HISS + transition-state theory with r2SCAN prefactors predicts that interstitial Cl in loosely packed, low-density amorphous InGaZnO4 (5.53 g/cm³) (site-averaged) (remark: a learned potential made the glass; not checked against measurements; a lower hop is often missed; one hop doesn't show how mobile it is) has a log10 Γ for the lowest-barrier hop of Cl to another site, Γ in s⁻¹, q = -1, 100 °C of -1.2, a log10 Γ for the lowest-barrier hop of Cl to another site, Γ in s⁻¹, q = -1, 250 °C of 3.0 and a log10 Γ for the lowest-barrier hop of Cl to another site, Γ in s⁻¹, q = -1, 400 °C of 5.3.

HISS + transition-state theory with r2SCAN prefactors predicts that O_i in a-Ga-Zn-O (Ga:Zn = 1:1) (site-averaged) (remark: a learned potential made the glass; not checked against measurements; it may sooner change its charge at most sites; a lower hop is often missed) has a log₁₀(k/s⁻¹) for lowest-barrier transfer of the O–O bond to a new O pair, q = 0, 100 °C of -10.3, a log₁₀(k/s⁻¹) for lowest-barrier transfer of the O–O bond to a new O pair, q = 0, 250 °C of -3.6 and a log₁₀(k/s⁻¹) for lowest-barrier transfer of the O–O bond to a new O pair, q = 0, 400 °C of 0.1.

HISS + transition-state theory with r2SCAN prefactors gives an interstitial N2 molecule in amorphous In-Zn oxide (In:Zn = 2:1) (mean over sites beside voids) (remark: a learned potential made the glass; not checked against measurements; a lower hop is often missed; one hop doesn't show how mobile it is) a log10 of the lowest-barrier hop's rate per second, charge 0, N2 moving to another site, at 100 °C of -4.5, a log10 of the lowest-barrier hop's rate per second, charge 0, N2 moving to another site, at 250 °C of 0.3 and a log10 of the lowest-barrier hop's rate per second, charge 0, N2 moving to another site, at 400 °C of 3.0.

HSE06 (relaxed in HSE06) + transition-state theory with r2SCAN prefactors gives interstitial O in amorphous In-Ga oxide (In:Ga = 2:1) (mean over sites) (remark: a learned potential made the glass; not checked against measurements; it may sooner change its charge at most sites; a lower hop is often missed) a log₁₀(k/s⁻¹) for lowest-barrier transfer of the O–O bond to a new O pair, q = 0, 100 °C of -5.3, a log₁₀(k/s⁻¹) for lowest-barrier transfer of the O–O bond to a new O pair, q = 0, 250 °C of 0.0 and a log₁₀(k/s⁻¹) for lowest-barrier transfer of the O–O bond to a new O pair, q = 0, 400 °C of 2.9.

DD-PBE0 + transition-state theory with r2SCAN prefactors predicts that an O vacancy holding one H in amorphous In-Sn oxide (In:Sn = 5:1) (site-averaged) (remark: a learned potential made the glass; not checked against measurements; in r2SCAN it would probably ionise first at some sites) has a common logarithm of the jump frequency in s⁻¹, lowest-barrier step from H on a metal to a hydroxyl group, charge +1, 100 °C of -1.7, a common logarithm of the jump frequency in s⁻¹, lowest-barrier step from H on a metal to a hydroxyl group, charge +1, 250 °C of 2.6 and a common logarithm of the jump frequency in s⁻¹, lowest-barrier step from H on a metal to a hydroxyl group, charge +1, 400 °C of 5.0.

HISS + transition-state theory with r2SCAN prefactors gives oxygen vacancy in amorphous indium–lanthanum oxide (In:La atomic ratio 5:1) (site-averaged) (remark: a learned potential made the glass; not checked against measurements; leaves out hops that are too fast for the theory, which lowers the mean) a log10 vacancy hopping rate [s⁻¹], lowest-Ea jump, charge +2, 100 °C of 7.3 and a log10 vacancy hopping rate [s⁻¹], lowest-Ea jump, charge +2, 250 °C of 8.9.

HSE06 (relaxed in HSE06) + transition-state theory with r2SCAN prefactors gives O_i in a-In-Zn-O (In:Zn = 1:1) (site-averaged) (remark: a learned potential made the glass; not checked against measurements; it may sooner change its charge at most sites; a lower hop is often missed) a log10 ν for the lowest-barrier move of the extra oxide ion, ν in s⁻¹, q = -2, at 100 °C of 2.7, a log10 ν for the lowest-barrier move of the extra oxide ion, ν in s⁻¹, q = -2, at 250 °C of 5.6 and a log10 ν for the lowest-barrier move of the extra oxide ion, ν in s⁻¹, q = -2, at 400 °C of 7.2.

DD-PBE0 + transition-state theory with r2SCAN prefactors gives hydrogen interstitial defect in amorphous In-Ga-Zn oxide of metal composition In:Ga:Zn = 5:1:6 (site-averaged) (remark: a learned potential made the glass; not checked against measurements; leaves out hops that are too fast for the theory, which lowers the mean) a log10 of the proton hop rate (s⁻¹) to another O, lowest-barrier hop, charge state +1, 400 °C of 8.8.

HSE06 + transition-state theory with r2SCAN prefactors predicts that interstitial N2 in amorphous Ga-Zn-O (Ga:Zn = 1:2) (averaged over sites lining the voids) (remark: a learned potential made the glass; not checked against measurements; a lower hop is often missed; one hop doesn't show how mobile it is) has a log10 of the lowest-barrier hop's rate per second, charge 0, N2 moving to another site, at 100 °C of -9.9, a log10 of the lowest-barrier hop's rate per second, charge 0, N2 moving to another site, at 250 °C of -3.7 and a log10 of the lowest-barrier hop's rate per second, charge 0, N2 moving to another site, at 400 °C of -0.2.

r2SCAN + transition-state theory predicts that O_i in a-In-Zn-O (In:Zn = 1:2) (site-averaged) (remark: a learned potential made the glass; not checked against measurements; it may sooner change its charge at most sites; a lower hop is often missed) has a log₁₀(k/s⁻¹) for lowest-barrier transfer of the O–O bond to a new O pair, q = 0, 100 °C of -0.3, a log₁₀(k/s⁻¹) for lowest-barrier transfer of the O–O bond to a new O pair, q = 0, 250 °C of 3.6 and a log₁₀(k/s⁻¹) for lowest-barrier transfer of the O–O bond to a new O pair, q = 0, 400 °C of 5.8.

HSE06 + transition-state theory with r2SCAN prefactors predicts that interstitial O2 in amorphous Ga-Zn-O (Ga:Zn = 2:1) (averaged over sites lining the voids) (remark: a learned potential made the glass; not checked against measurements; it may sooner change its charge at most sites; a lower hop is often missed; one hop doesn't show how mobile it is) has a log10 of the lowest-barrier hop's rate per second, charge 0, O2 moving to another site, at 100 °C of -9.3, a log10 of the lowest-barrier hop's rate per second, charge 0, O2 moving to another site, at 250 °C of -3.3 and a log10 of the lowest-barrier hop's rate per second, charge 0, O2 moving to another site, at 400 °C of 0.0.

DD-PBE0 + transition-state theory with r2SCAN prefactors predicts that interstitial O2 in amorphous In-Ga-O (In:Ga = 1:1) (averaged over sites lining the voids) (remark: a learned potential made the glass; not checked against measurements; only 4 of 8 sites gave a value; it may sooner change its charge at most sites; a lower hop is often missed; one hop doesn't show how mobile it is) has a log10 of the lowest-barrier hop's rate per second, charge 0, O2 moving to another site, at 100 °C of -23.3, a log10 of the lowest-barrier hop's rate per second, charge 0, O2 moving to another site, at 250 °C of -13.1 and a log10 of the lowest-barrier hop's rate per second, charge 0, O2 moving to another site, at 400 °C of -7.5.

r2SCAN + transition-state theory predicts that H_i in a-In-W-O (In:W = 5:1) (site-averaged) (remark: a learned potential made the glass; not checked against measurements; in r2SCAN it would probably ionise first at some sites) has a lg(k/s⁻¹) for the lowest-barrier H jump from metal to metal at 100 °C in charge state -1 of 4.1, a lg(k/s⁻¹) for the lowest-barrier H jump from metal to metal at 250 °C in charge state -1 of 6.6 and a lg(k/s⁻¹) for the lowest-barrier H jump from metal to metal at 400 °C in charge state -1 of 8.0.

HSE06 (relaxed in HSE06) + transition-state theory with r2SCAN prefactors gives hydrogen interstitial defect in amorphous In-Si-Zn oxide of metal composition In:Si:Zn = 3:1:2 (site-averaged) (remark: a learned potential made the glass; not checked against measurements; in r2SCAN it would probably ionise first at some sites; a larger cell would probably lower r2SCAN's barrier at some sites) a common logarithm of the jump frequency in s⁻¹, lowest-barrier step from H on a metal to a hydroxyl group, charge -1, 100 °C of 0.4, a common logarithm of the jump frequency in s⁻¹, lowest-barrier step from H on a metal to a hydroxyl group, charge -1, 250 °C of 4.1 and a common logarithm of the jump frequency in s⁻¹, lowest-barrier step from H on a metal to a hydroxyl group, charge -1, 400 °C of 6.1.

HSE06 + transition-state theory with r2SCAN prefactors gives chlorine interstitial defect in amorphous In-Ga-Zn oxide of metal composition In:Ga:Zn = 2:3:1 (site-averaged) (remark: a learned potential made the glass; not checked against measurements; a lower hop is often missed; one hop doesn't show how mobile it is) a log10 Γ for the lowest-barrier hop of Cl to another site, Γ in s⁻¹, q = -1, 100 °C of -2.4, a log10 Γ for the lowest-barrier hop of Cl to another site, Γ in s⁻¹, q = -1, 250 °C of 2.0 and a log10 Γ for the lowest-barrier hop of Cl to another site, Γ in s⁻¹, q = -1, 400 °C of 4.4.

HISS + transition-state theory with r2SCAN prefactors predicts that F_O in amorphous In-Ga-Zn-O (In:Ga:Zn = 2:1:1) (site-averaged) (remark: a learned potential made the glass; not checked against measurements; a lower hop is often missed; one hop doesn't show how mobile it is) has a log10 Γ for the lowest-barrier hop of F to another site, Γ in s⁻¹, q = +1, 100 °C of -14.0, a log10 Γ for the lowest-barrier hop of F to another site, Γ in s⁻¹, q = +1, 250 °C of -6.1 and a log10 Γ for the lowest-barrier hop of F to another site, Γ in s⁻¹, q = +1, 400 °C of -1.7.

DD-PBE0 + transition-state theory with r2SCAN prefactors gives an O vacancy holding one H in amorphous In-Sb oxide (In:Sb = 5:1) (site-averaged) (remark: a learned potential made the glass; not checked against measurements; in r2SCAN it would probably ionise first at some sites) a lg(k/s⁻¹) for the lowest-barrier H jump from metal to metal at 100 °C in charge state +1 of -9.7, a lg(k/s⁻¹) for the lowest-barrier H jump from metal to metal at 250 °C in charge state +1 of -3.0 and a lg(k/s⁻¹) for the lowest-barrier H jump from metal to metal at 400 °C in charge state +1 of 0.7.

HISS + transition-state theory with r2SCAN prefactors predicts that fluorine interstitial defect in amorphous In-Ga-Zn oxide of metal composition In:Ga:Zn = 4:2:3 (site-averaged) (remark: a learned potential made the glass; not checked against measurements; a lower hop is often missed; one hop doesn't show how mobile it is) has a log10 Γ for the lowest-barrier hop of F to another site, Γ in s⁻¹, q = -1, 100 °C of -5.6, a log10 Γ for the lowest-barrier hop of F to another site, Γ in s⁻¹, q = -1, 250 °C of -0.2 and a log10 Γ for the lowest-barrier hop of F to another site, Γ in s⁻¹, q = -1, 400 °C of 2.7.

DD-PBE0 + transition-state theory with r2SCAN prefactors predicts that Cl_O in amorphous In-Ga-Zn-O (In:Ga:Zn = 1:3:6) (site-averaged) (remark: a learned potential made the glass; not checked against measurements; a lower hop is often missed; one hop doesn't show how mobile it is) has a log10 Γ for the lowest-barrier hop of Cl to another site, Γ in s⁻¹, q = +1, 100 °C of -3.8, a log10 Γ for the lowest-barrier hop of Cl to another site, Γ in s⁻¹, q = +1, 250 °C of 1.1 and a log10 Γ for the lowest-barrier hop of Cl to another site, Γ in s⁻¹, q = +1, 400 °C of 3.8.

HSE06 + transition-state theory with r2SCAN prefactors gives substitutional F on the O site in amorphous In-Zn-O (In:Zn = 1:3) (site-averaged) (remark: a learned potential made the glass; not checked against measurements; a lower hop is often missed; one hop doesn't show how mobile it is) a log10 Γ for the lowest-barrier hop of F to another site, Γ in s⁻¹, q = +1, 100 °C of -9.1, a log10 Γ for the lowest-barrier hop of F to another site, Γ in s⁻¹, q = +1, 250 °C of -2.8 and a log10 Γ for the lowest-barrier hop of F to another site, Γ in s⁻¹, q = +1, 400 °C of 0.7.

HSE06 (relaxed in HSE06) + transition-state theory with r2SCAN prefactors gives one H bound in an O vacancy of amorphous InGaSnZnO (atomic ratio In:Ga:Sn:Zn = 2:1:1:2) (site-averaged) (remark: a learned potential made the glass; not checked against measurements; in r2SCAN it would probably ionise first at some sites) a common logarithm of the jump frequency in s⁻¹, lowest-barrier step from H on a metal to a hydroxyl group, charge +1, 100 °C of -3.4, a common logarithm of the jump frequency in s⁻¹, lowest-barrier step from H on a metal to a hydroxyl group, charge +1, 250 °C of 1.3 and a common logarithm of the jump frequency in s⁻¹, lowest-barrier step from H on a metal to a hydroxyl group, charge +1, 400 °C of 3.9.

r2SCAN + transition-state theory gives an O vacancy holding one H in amorphous In-Al oxide (In:Al = 2:1) (mean over sites) (remark: a learned potential made the glass; not checked against measurements) a common logarithm of the jump frequency in s⁻¹, lowest-barrier step from H on a metal to a hydroxyl group, charge +1, 100 °C of 0.1, a common logarithm of the jump frequency in s⁻¹, lowest-barrier step from H on a metal to a hydroxyl group, charge +1, 250 °C of 3.8 and a common logarithm of the jump frequency in s⁻¹, lowest-barrier step from H on a metal to a hydroxyl group, charge +1, 400 °C of 6.0.

HSE06 (relaxed in HSE06) + transition-state theory with r2SCAN prefactors predicts that interstitial H2 in an amorphous In–Ga–Zn oxide with atomic ratio In:Ga:Zn = 2:2:1 (averaged over sites lining the voids) (remark: a learned potential made the glass; not checked against measurements) has a log10 of the lowest-barrier hop's rate per second, charge 0, H2 moving to another site, at 100 °C of 4.0, a log10 of the lowest-barrier hop's rate per second, charge 0, H2 moving to another site, at 250 °C of 6.5 and a log10 of the lowest-barrier hop's rate per second, charge 0, H2 moving to another site, at 400 °C of 7.9.

HSE06 + transition-state theory with r2SCAN prefactors gives F on O's site in amorphous In-Ga-Zn oxide (In:Ga:Zn = 3:1:2) (mean over sites) (remark: a learned potential made the glass; not checked against measurements; a lower hop is often missed; one hop doesn't show how mobile it is) a log10 Γ for the lowest-barrier hop of F to another site, Γ in s⁻¹, q = +1, 100 °C of -3.5, a log10 Γ for the lowest-barrier hop of F to another site, Γ in s⁻¹, q = +1, 250 °C of 1.0 and a log10 Γ for the lowest-barrier hop of F to another site, Γ in s⁻¹, q = +1, 400 °C of 3.6.

DD-PBE0 + transition-state theory with r2SCAN prefactors gives F_O in amorphous In-Ga-Zn-O (In:Ga:Zn = 1:1:4) (site-averaged) (remark: a learned potential made the glass; not checked against measurements; a lower hop is often missed; one hop doesn't show how mobile it is) a log10 Γ for the lowest-barrier hop of F to another site, Γ in s⁻¹, q = +1, 100 °C of -6.7, a log10 Γ for the lowest-barrier hop of F to another site, Γ in s⁻¹, q = +1, 250 °C of -0.9 and a log10 Γ for the lowest-barrier hop of F to another site, Γ in s⁻¹, q = +1, 400 °C of 2.3.

HISS + transition-state theory with r2SCAN prefactors gives oxygen vacancy in 1:2:4 amorphous Ga-Sn-Zn oxide (Ga:Sn:Zn cation ratio) (site-averaged) (remark: a learned potential made the glass; not checked against measurements) a log10 vacancy hopping rate [s⁻¹], lowest-Ea jump, charge +2, 100 °C of 3.6, a log10 vacancy hopping rate [s⁻¹], lowest-Ea jump, charge +2, 250 °C of 6.3 and a log10 vacancy hopping rate [s⁻¹], lowest-Ea jump, charge +2, 400 °C of 7.9.